DFT results

According to LAK, CrB-type AlZr (Cmcm) (remark: not checked against measurements) has a ballistic conductance per unit area across the (111) plane of 0.698 ×10¹⁵ S/m² and a direction-averaged specific Sharvin conductance of 0.573 ×10¹⁵ S/m².
According to LAK, NaTl-type CdLi (after r2SCAN structural relaxation) has a ballistic conductance per unit area across the (001) plane of 0.756 ×10¹⁵ S/m², a ballistic conductance per unit area across the (110) plane of 0.734 ×10¹⁵ S/m² and a ballistic conductance per unit area across the (111) plane of 0.762 ×10¹⁵ S/m².
At the r2SCAN+SOC level, Ge2MgY2 (P4/mbm) (after r2SCAN structural relaxation) shows a ballistic conductance per unit area across the (001) plane of 0.260 ×10¹⁵ S/m², a ballistic conductance per unit area across the (100) plane of 0.172 ×10¹⁵ S/m², a ballistic conductance per unit area across the (110) plane of 0.163 ×10¹⁵ S/m², a ballistic conductance per unit area across the (101) plane of 0.250 ×10¹⁵ S/m² and a ballistic conductance per unit area across the (111) plane of 0.240 ×10¹⁵ S/m².
At the r2SCAN+SOC level, NbPtSi (Pnma) (structure optimized with r2SCAN, axes chosen so that c > a > b) shows a ballistic conductance per unit area across the (001) plane of 0.379 ×10¹⁵ S/m², a ballistic conductance per unit area across the (100) plane of 0.288 ×10¹⁵ S/m², a ballistic conductance per unit area across the (010) plane of 0.349 ×10¹⁵ S/m², a ballistic conductance per unit area across the (110) plane of 0.328 ×10¹⁵ S/m², a ballistic conductance per unit area across the (101) plane of 0.336 ×10¹⁵ S/m² and a ballistic conductance per unit area across the (011) plane of 0.343 ×10¹⁵ S/m².
According to DFT-r2SCAN, Ag2Y (I4/mmm) (after r2SCAN structural relaxation) has a ballistic conductance per unit area across the (001) plane of 0.421 ×10¹⁵ S/m², a ballistic conductance per unit area across the (100) plane of 0.445 ×10¹⁵ S/m², a ballistic conductance per unit area across the (110) plane of 0.471 ×10¹⁵ S/m², a ballistic conductance per unit area across the (101) plane of 0.452 ×10¹⁵ S/m² and a ballistic conductance per unit area across the (111) plane of 0.467 ×10¹⁵ S/m².
According to DFT-r2SCAN, LaCu2Sn2 (P4/nmm) (r2SCAN structure) has a ballistic conductance per unit area across the (001) plane of 0.329 ×10¹⁵ S/m², a ballistic conductance per unit area across the (100) plane of 0.479 ×10¹⁵ S/m², a ballistic conductance per unit area across the (110) plane of 0.461 ×10¹⁵ S/m², a ballistic conductance per unit area across the (101) plane of 0.467 ×10¹⁵ S/m² and a ballistic conductance per unit area across the (111) plane of 0.455 ×10¹⁵ S/m².
At the DFT-PBEsol level, Cu5As2 (Ibam) (r2SCAN structure, axes c < a < b) shows a ballistic conductance per unit area across the (001) plane of 0.544 ×10¹⁵ S/m², a ballistic conductance per unit area across the (100) plane of 0.598 ×10¹⁵ S/m², a ballistic conductance per unit area across the (010) plane of 0.578 ×10¹⁵ S/m², a ballistic conductance per unit area across the (110) plane of 0.589 ×10¹⁵ S/m², a ballistic conductance per unit area across the (101) plane of 0.570 ×10¹⁵ S/m² and a ballistic conductance per unit area across the (011) plane of 0.537 ×10¹⁵ S/m².
At the LAK level, Au5Rb (P6/mmm) (after r2SCAN structural relaxation) shows a ballistic conductance per unit area across the (0001) plane of 0.469 ×10¹⁵ S/m², a ballistic conductance per unit area across the (10-10) plane of 0.333 ×10¹⁵ S/m², a ballistic conductance per unit area across the (11-20) plane of 0.336 ×10¹⁵ S/m² and a ballistic conductance per unit area across the (10-11) plane of 0.441 ×10¹⁵ S/m².
According to DFT-PBEsol, ZrAu3 (Pmmn) (with the a axis shorter than b) (remark: not checked against measurements) has a ballistic conductance per unit area across the (111) plane of 0.518 ×10¹⁵ S/m² and a direction-averaged specific Sharvin conductance of 0.540 ×10¹⁵ S/m².
At the DFT-HSE06 level, V3PN (Cmcm) (remark: not checked against measurements; this method has a lower state, which isn't used) shows a ballistic conductance per unit area across the (001) plane of 0.520 ×10¹⁵ S/m², a ballistic conductance per unit area across the (100) plane of 0.644 ×10¹⁵ S/m², a ballistic conductance per unit area across the (010) plane of 0.429 ×10¹⁵ S/m², a ballistic conductance per unit area across the (110) plane of 0.622 ×10¹⁵ S/m², a ballistic conductance per unit area across the (101) plane of 0.620 ×10¹⁵ S/m² and a ballistic conductance per unit area across the (011) plane of 0.499 ×10¹⁵ S/m².
According to r2SCAN+SOC, Cu4Ge4Y3 (Immm) (crystal structure from r²SCAN, cell edges a, b, c in order of increasing length) has a ballistic conductance per unit area across the (001) plane of 0.184 ×10¹⁵ S/m², a ballistic conductance per unit area across the (100) plane of 0.292 ×10¹⁵ S/m², a ballistic conductance per unit area across the (010) plane of 0.218 ×10¹⁵ S/m², a ballistic conductance per unit area across the (110) plane of 0.289 ×10¹⁵ S/m², a ballistic conductance per unit area across the (101) plane of 0.289 ×10¹⁵ S/m² and a ballistic conductance per unit area across the (011) plane of 0.223 ×10¹⁵ S/m².
At the DFT-PBEsol level, tetragonal As2BaNi2 (I4/mmm) (after r2SCAN structural relaxation) shows a ballistic conductance per unit area across the (001) plane of 0.349 ×10¹⁵ S/m², a ballistic conductance per unit area across the (100) plane of 0.761 ×10¹⁵ S/m², a ballistic conductance per unit area across the (110) plane of 0.762 ×10¹⁵ S/m², a ballistic conductance per unit area across the (101) plane of 0.742 ×10¹⁵ S/m² and a ballistic conductance per unit area across the (111) plane of 0.751 ×10¹⁵ S/m².
According to LAK, SrZn5 (P6/mmm) (after r2SCAN structural relaxation) has a ballistic conductance per unit area across the (0001) plane of 0.562 ×10¹⁵ S/m², a ballistic conductance per unit area across the (10-10) plane of 0.532 ×10¹⁵ S/m², a ballistic conductance per unit area across the (11-20) plane of 0.560 ×10¹⁵ S/m² and a ballistic conductance per unit area across the (10-11) plane of 0.630 ×10¹⁵ S/m².
According to DFT-HSE06, AgTe3 (Im-3m) (r2SCAN structure) (remark: without dispersion, so weakly bound layers or chains may lie too far apart; the lattice has imaginary phonons at 295 K in one or more functionals) has a ballistic conductance per unit area across the (001) plane of 0.478 ×10¹⁵ S/m², a ballistic conductance per unit area across the (110) plane of 0.575 ×10¹⁵ S/m² and a ballistic conductance per unit area across the (111) plane of 0.631 ×10¹⁵ S/m².
At the LAK level, Mo5SiB2 (I4/mcm) (r2SCAN structure) shows a ballistic conductance per unit area across the (001) plane of 0.784 ×10¹⁵ S/m², a ballistic conductance per unit area across the (100) plane of 0.667 ×10¹⁵ S/m², a ballistic conductance per unit area across the (110) plane of 0.675 ×10¹⁵ S/m², a ballistic conductance per unit area across the (101) plane of 0.728 ×10¹⁵ S/m² and a ballistic conductance per unit area across the (111) plane of 0.712 ×10¹⁵ S/m².
At the r2SCAN+SOC level, K3Hg11 (Immm) (r2SCAN structure, axes a < b < c) shows a ballistic conductance per unit area across the (111) plane of 0.249 ×10¹⁵ S/m².
According to DFT-PBEsol, AuCaIn2 (Cmcm) (r²SCAN geometry, a < c < b setting) has a ballistic conductance per unit area across the (001) plane of 0.382 ×10¹⁵ S/m², a ballistic conductance per unit area across the (100) plane of 0.407 ×10¹⁵ S/m², a ballistic conductance per unit area across the (010) plane of 0.326 ×10¹⁵ S/m², a ballistic conductance per unit area across the (110) plane of 0.399 ×10¹⁵ S/m², a ballistic conductance per unit area across the (101) plane of 0.414 ×10¹⁵ S/m² and a ballistic conductance per unit area across the (011) plane of 0.381 ×10¹⁵ S/m².
According to DFT-PBEsol, Pt8Ti (I4/mmm) (after r2SCAN structural relaxation) has a ballistic conductance per unit area across the (001) plane of 1.05 ×10¹⁵ S/m², a ballistic conductance per unit area across the (100) plane of 0.972 ×10¹⁵ S/m², a ballistic conductance per unit area across the (110) plane of 0.965 ×10¹⁵ S/m², a ballistic conductance per unit area across the (101) plane of 1.04 ×10¹⁵ S/m² and a ballistic conductance per unit area across the (111) plane of 1.04 ×10¹⁵ S/m².
At the DFT-PBEsol level, MgAg2Cd (Fm-3m) (r2SCAN structure) shows a ballistic conductance per unit area across the (001) plane of 0.803 ×10¹⁵ S/m², a ballistic conductance per unit area across the (110) plane of 0.786 ×10¹⁵ S/m² and a ballistic conductance per unit area across the (111) plane of 0.825 ×10¹⁵ S/m².
According to DFT-PBEsol, tin triphosphide (R-3m) (after r2SCAN structural relaxation) has a ballistic conductance per unit area across the (0001) plane of 0.341 ×10¹⁵ S/m², a ballistic conductance per unit area across the (10-10) plane of 0.250 ×10¹⁵ S/m², a ballistic conductance per unit area across the (11-20) plane of 0.255 ×10¹⁵ S/m² and a ballistic conductance per unit area across the (10-11) plane of 0.263 ×10¹⁵ S/m².
According to r2SCAN+SOC, MgGa (I41/a) (r2SCAN structure) has a ballistic conductance per unit area across the (001) plane of 0.372 ×10¹⁵ S/m², a ballistic conductance per unit area across the (100) plane of 0.495 ×10¹⁵ S/m², a ballistic conductance per unit area across the (110) plane of 0.497 ×10¹⁵ S/m², a ballistic conductance per unit area across the (101) plane of 0.391 ×10¹⁵ S/m² and a ballistic conductance per unit area across the (111) plane of 0.405 ×10¹⁵ S/m².
At the LAK level, AuCaSn (Imm2) (crystal structure from r²SCAN, cell edges a, b, c in order of increasing length) shows a ballistic conductance per unit area across the (111) plane of 0.280 ×10¹⁵ S/m².
At the DFT-HSE06 level, fluorite-type platinum dialuminide (after r2SCAN structural relaxation) shows a ballistic conductance per unit area across the (001) plane of 0.930 ×10¹⁵ S/m², a ballistic conductance per unit area across the (110) plane of 0.901 ×10¹⁵ S/m² and a ballistic conductance per unit area across the (111) plane of 0.934 ×10¹⁵ S/m².
At the DFT-HSE06 level, CaAu4Cd2 (I4/mmm) (r2SCAN structure) shows a ballistic conductance per unit area across the (001) plane of 0.484 ×10¹⁵ S/m², a ballistic conductance per unit area across the (100) plane of 0.518 ×10¹⁵ S/m², a ballistic conductance per unit area across the (110) plane of 0.503 ×10¹⁵ S/m², a ballistic conductance per unit area across the (101) plane of 0.485 ×10¹⁵ S/m² and a ballistic conductance per unit area across the (111) plane of 0.492 ×10¹⁵ S/m².